Simulation summary

Compound	Case	Method	Minimum Ir(ads)-Ir(surf) bond distance [Å]	Smallest bond length between C of the adsorbate and Ir of the surface [Å]	Maximum Ir–C bond distance in the adsorbate [Å]	Longest C-C bond length in the adsorbate [Å]
Ir(CH2CHCHCH2)Cp adsorbed on Ir(211) precovered with 7.7 CO per nm²	periodic surface cell of 1.82 square nanometres	rev-vdW-DF2	2.69	2.12	2.26	1.47